At the N12 level, stannite-type Cu2MnSnSe4 (biaxially strained by +2% in the (001) plane) shows a mean atomic volume of 23.3 Å3/atom.